| formula | space group | theory | volume-normalized absorption cross section of a small nanosphere in water (400–700 nm) [μm²/μm³] | volume-normalized absorption cross section of a small nanosphere in water (700–1350 nm) [μm²/μm³] |
|---|---|---|---|---|
| Ag4GeP10 | R3m | r²SCAN | 6.5 | 2.2 |